At the r²SCAN with HSE06 band edges level, hydrogen in an interstitial position (H$_{\mathrm{i}}$) in MoFe$_{2}$P$_{12}$ [Pbcn] (in the growth regime where the defect forms most readily) shows a formation energy with Fermi level at valence band top (charge +1) of 0.98 eV and a formation energy with Fermi level at valence band top (charge 0) of 1.60 eV. According to r²SCAN with HSE06 band edges, aluminum substituting for silicon (Al$_{\mathrm{Si}}$) in BeCdSi$_{2}$P$_{4}$ [I$\bar{4}$] (2b position, fractional coordinates 0, 0, 0.5, optimal growth conditions for forming the defect) has a formation energy with Fermi level at valence band top (charge 0) of 0.97 eV and a formation energy with Fermi level at valence band top (charge -1) of 1.13 eV. According to r²SCAN with HSE06 band edges, an aluminum vacancy (V$_{\mathrm{Al}}$) in defect chalcopyrite HgAl$_{2}$Se$_{4}$ (2b position, fractional coordinates 0, 0, 0.5, optimal growth conditions for forming the defect) (remark: further charges may be stable) has a formation energy with Fermi level at valence band top (charge +3) of -0.20 eV, a formation energy with Fermi level at valence band top (charge +2) of 0.42 eV, a formation energy with Fermi level at valence band top (charge +1) of 1.33 eV, a formation energy with Fermi level at valence band top (charge 0) of 2.58 eV, a formation energy with Fermi level at valence band top (charge -1) of 3.69 eV and a formation energy with Fermi level at valence band top (charge -2) of 5.04 eV. At the r²SCAN with HSE06 band edges level, magnesium substituting for aluminum (Mg$_{\mathrm{Al}}$) in BaAl$_{2}$(P$_{2}$O$_{7}$)$_{2}$ [P$\bar{1}$] (in the growth regime where the defect forms most readily) (remark: further charges may be stable) shows a formation energy with Fermi level at valence band top (charge 0) of 1.59 eV and a formation energy with Fermi level at valence band top (charge -1) of 3.44 eV. At the r²SCAN with HSE06 band edges level, copper in an interstitial position (Cu$_{\mathrm{i}}$) in cuprite-type Ag$_{2}$O (reservoirs: phases into which the host would decompose) shows a formation energy with Fermi level at valence band top (charge +1) of 1.21 eV and a formation energy with Fermi level at valence band top (charge 0) of 2.20 eV. At the r²SCAN+rVV10 with HSE06 band edges level, Al on Mg's site in MgTe [F-43m] (in the growth that favours it most) shows a formation energy with Fermi level at valence band top (charge +1) of -1.42 eV and a formation energy with Fermi level at valence band top (charge -1) of 4.03 eV. According to r²SCAN with HSE06 band edges, magnesium substituting for lithium (Mg$_{\mathrm{Li}}$) in Li$_{3}$DySb$_{2}$ [P$\bar{3}$m1] (Wyckoff position 2d (1/3, 2/3, 0.15), most favorable growth conditions for the defect) has a formation energy with Fermi level at valence band top (charge +1) of 0.31 eV and a formation energy with Fermi level at valence band top (charge 0) of 0.42 eV. At the r²SCAN with HSE06 band edges level, a silver vacancy (V$_{\mathrm{Ag}}$) in AgNiSbS$_{3}$ [P2$_{1}$2$_{1}$2$_{1}$] (in the growth regime where the defect forms most readily) (remark: further charges may be stable) shows a formation energy with Fermi level at valence band top (charge 0) of 1.26 eV and a formation energy with Fermi level at valence band top (charge -1) of 1.33 eV. At the r²SCAN+rVV10 with HSE06 band edges level, antisite bismuth on the indium sublattice (Bi$_{\mathrm{In}}$) in BiInS$_{3}$ [P2$_{1}$/m] (in the growth regime where the defect forms most readily) (remark: further charges may be stable) shows a formation energy with Fermi level at valence band top (charge +2) of 0.25 eV and a formation energy with Fermi level at valence band top (charge 0) of 0.19 eV. According to r²SCAN with HSE06 band edges, a V_O center in SnBaSi3O9 [P-6c2, No. 188] (Wyckoff 6k, (x, y, z) = (0.42, 0.28, 0.25), lowest defect E_f over the allowed chemical potential range) (remark: further charges may be stable) has a formation energy with Fermi level at valence band top (charge +2) of -2.23 eV, a formation energy with Fermi level at valence band top (charge +1) of 0.54 eV and a formation energy with Fermi level at valence band top (charge 0) of 2.91 eV. According to r²SCAN with HSE06 band edges, magnesium substituting for sodium (Mg$_{\mathrm{Na}}$) in KNa$_{2}$BO$_{3}$ [Pmmn] (in the growth regime where the defect forms most readily) (remark: further charges may be stable) has a formation energy with Fermi level at valence band top (charge +1) of -2.56 eV and a formation energy with Fermi level at valence band top (charge -1) of 7.00 eV. At the r²SCAN with HSE06 band edges level, antisite calcium on the strontium sublattice (Ca$_{\mathrm{Sr}}$) in Sr$_{2}$CaMoO$_{6}$ [P2$_{1}$/c] (in the growth regime where the defect forms most readily) (remark: further charges may be stable) shows a formation energy with Fermi level at valence band top (charge 0) of 0.33 eV. According to r²SCAN with HSE06 band edges, hydrogen in an interstitial position (H$_{\mathrm{i}}$) in KPt$_{2}$S$_{3}$ [R$\bar{3}$m] (in the growth regime where the defect forms most readily) has a formation energy with Fermi level at valence band top (charge +1) of 0.37 eV, a formation energy with Fermi level at valence band top (charge 0) of 1.39 eV and a formation energy with Fermi level at valence band top (charge -1) of 3.00 eV. According to r²SCAN with HSE06 band edges, a native terbium interstitial (Tb$_{\mathrm{i}}$) in TbSF [P4/nmm] (in the growth regime where the defect forms most readily) (remark: further charges may be stable) has a formation energy with Fermi level at valence band top (charge +3) of 0.04 eV, a formation energy with Fermi level at valence band top (charge +2) of 2.01 eV, a formation energy with Fermi level at valence band top (charge +1) of 4.09 eV and a formation energy with Fermi level at valence band top (charge 0) of 6.24 eV. At the r²SCAN+rVV10 with HSE06 band edges level, Se on As's site in Ba3As14 [P21/c] (site 4e at 0.39 0.56 0.82, in the growth that favours it most) shows a formation energy with Fermi level at valence band top (charge +1) of 0.61 eV, a formation energy with Fermi level at valence band top (charge 0) of 1.61 eV and a formation energy with Fermi level at valence band top (charge -1) of 2.93 eV. According to r²SCAN with HSE06 band edges, magnesium substituting for copper (Mg$_{\mathrm{Cu}}$) in BaCuScS$_{3}$ [Cmcm] (in the growth regime where the defect forms most readily) has a formation energy with Fermi level at valence band top (charge +1) of -0.52 eV and a formation energy with Fermi level at valence band top (charge 0) of 1.22 eV. At the r²SCAN with HSE06 band edges level, As vacancy in CdSiAsP [Cc] (in the growth that favours it most) shows a formation energy with Fermi level at valence band top (charge +3) of 1.78 eV, a formation energy with Fermi level at valence band top (charge +2) of 1.81 eV, a formation energy with Fermi level at valence band top (charge +1) of 1.92 eV, a formation energy with Fermi level at valence band top (charge 0) of 2.55 eV, a formation energy with Fermi level at valence band top (charge -1) of 3.27 eV and a formation energy with Fermi level at valence band top (charge -2) of 4.96 eV. According to r²SCAN with HSE06 band edges, nitrogen substituting for oxygen (N$_{\mathrm{O}}$) in sillenite Bi$_{12}$GeO$_{20}$ (8c site (0.3, 0.3, 0.3), most favorable growth conditions for this defect) (remark: further charges may be stable) has a formation energy with Fermi level at valence band top (charge +3) of -0.43 eV, a formation energy with Fermi level at valence band top (charge +2) of 0.83 eV, a formation energy with Fermi level at valence band top (charge +1) of 2.67 eV, a formation energy with Fermi level at valence band top (charge 0) of 3.51 eV and a formation energy with Fermi level at valence band top (charge -1) of 4.57 eV. According to r²SCAN+rVV10 with HSE06 band edges, S vacancy in ZrS2 [P63mc] (site 2a at 0 0 0.12, in the growth that favours it most) (remark: further charges may be stable) has a formation energy with Fermi level at valence band top (charge +2) of -0.44 eV. At the r²SCAN with HSE06 band edges level, beryllium substituting for boron (Be$_{\mathrm{B}}$) in Li$_{2}$B$_{6}$O$_{9}$F$_{2}$ [Cc] (at (0.04, 0.37, 0.6) on Wyckoff site 4a, growth optimized to form this defect) (remark: further charges may be stable) shows a formation energy with Fermi level at valence band top (charge 0) of 1.65 eV and a formation energy with Fermi level at valence band top (charge -1) of 4.74 eV. At the r²SCAN with HSE06 band edges level, strontium substituting for silver (Sr$_{\mathrm{Ag}}$) in Ca$_{2}$AgBiS$_{4}$ [Fmm2] (in the growth regime where the defect forms most readily) shows a formation energy with Fermi level at valence band top (charge +1) of -0.54 eV and a formation energy with Fermi level at valence band top (charge 0) of 0.76 eV. At the r²SCAN+rVV10 with HSE06 band edges level, a native oxygen interstitial (O$_{\mathrm{i}}$) in ZnAs$_{2}$O$_{4}$ [P2$_{1}$/c] (in the growth regime where the defect forms most readily) (remark: further charges may be stable) shows a formation energy with Fermi level at valence band top (charge 0) of 0.97 eV and a formation energy with Fermi level at valence band top (charge -2) of 7.87 eV. At the r²SCAN with HSE06 band edges level, lithium substituting for magnesium (Li$_{\mathrm{Mg}}$) in inverse spinel Mg$_{2}$SnO$_{4}$ [Imma] (crystallographic site 4e at (0, 0.25, 0.64), synthesis conditions most favoring the defect) (remark: further charges may be stable) shows a formation energy with Fermi level at valence band top (charge +1) of 2.32 eV, a formation energy with Fermi level at valence band top (charge 0) of 1.68 eV and a formation energy with Fermi level at valence band top (charge -1) of 3.32 eV. At the r²SCAN with HSE06 band edges level, F on O's site in CaMgP2O7 [P-1] (site 2i at 0.37 0.1 0.66, in the growth that favours it most) shows a formation energy with Fermi level at valence band top (charge +1) of -2.55 eV, a formation energy with Fermi level at valence band top (charge 0) of 2.60 eV and a formation energy with Fermi level at valence band top (charge -1) of 6.71 eV. According to r²SCAN with HSE06 band edges, an oxygen vacancy (V$_{\mathrm{O}}$) in Ba$_{2}$InGaO$_{5}$ [Imma] (8g site at (0.25, 0.01, 0.25), under growth conditions most favorable to the defect) (remark: further charges may be stable) has a formation energy with Fermi level at valence band top (charge +2) of -2.79 eV, a formation energy with Fermi level at valence band top (charge +1) of -0.85 eV and a formation energy with Fermi level at valence band top (charge 0) of 1.35 eV. At the r²SCAN+rVV10 with HSE06 band edges level, an indium vacancy (V$_{\mathrm{In}}$) in ordered In$_{0.5}$Al$_{0.5}$Sb [P$\bar{4}$m2] (in the growth regime where the defect forms most readily) shows a formation energy with Fermi level at valence band top (charge -1) of 2.80 eV, a formation energy with Fermi level at valence band top (charge -2) of 3.13 eV and a formation energy with Fermi level at valence band top (charge -3) of 3.94 eV. At the r²SCAN+rVV10 with HSE06 band edges level, copper substituting for zinc (Cu$_{\mathrm{Zn}}$) in ZnBr$_{2}$ [I4$_{1}$/acd] (in the growth regime where the defect forms most readily) shows a formation energy with Fermi level at valence band top (charge +1) of 1.01 eV, a formation energy with Fermi level at valence band top (charge 0) of 1.36 eV and a formation energy with Fermi level at valence band top (charge -1) of 3.43 eV. According to r²SCAN with HSE06 band edges, a native oxygen interstitial (O$_{\mathrm{i}}$) in ordered Hf$_{0.5}$Ti$_{0.5}$O$_{2}$ [I4$_{1}$/a] (in the growth regime where the defect forms most readily) (remark: further charges may be stable) has a formation energy with Fermi level at valence band top (charge +2) of 1.05 eV, a formation energy with Fermi level at valence band top (charge +1) of 1.85 eV, a formation energy with Fermi level at valence band top (charge 0) of 2.64 eV, a formation energy with Fermi level at valence band top (charge -1) of 5.21 eV and a formation energy with Fermi level at valence band top (charge -2) of 7.28 eV. According to r²SCAN+rVV10 with HSE06 band edges, a thorium antisite on the barium site in Ba1 Br6 Th1 [#51] (at the chemical potential limit most favorable to the defect) (remark: further charges may be stable) has a formation energy with Fermi level at valence band top (charge +2) of -6.43 eV. According to r²SCAN with HSE06 band edges, S on Se's site in Ag2PSe3 [P212121] (site 4a at 0.24 0.2 0.79, in the growth that favours it most) (remark: further charges may be stable) has a formation energy with Fermi level at valence band top (charge 0) of 0.05 eV, a formation energy with Fermi level at valence band top (charge -1) of 1.87 eV and a formation energy with Fermi level at valence band top (charge -2) of 3.56 eV. According to r²SCAN with HSE06 band edges, lead substituting for thallium (Pb$_{\mathrm{Tl}}$) in TlHCO$_{2}$ [Pnna] (reservoirs: phases into which the host would decompose) has a formation energy with Fermi level at valence band top (charge +1) of -1.52 eV, a formation energy with Fermi level at valence band top (charge 0) of 1.86 eV and a formation energy with Fermi level at valence band top (charge -1) of 5.47 eV. At the r²SCAN+rVV10 with HSE06 band edges level, fluorine substituting for tellurium (F$_{\mathrm{Te}}$) in NaPrTe$_{2}$ [Fd$\bar{3}$m] (in the growth regime where the defect forms most readily) shows a formation energy with Fermi level at valence band top (charge +1) of -0.38 eV and a formation energy with Fermi level at valence band top (charge 0) of 1.23 eV.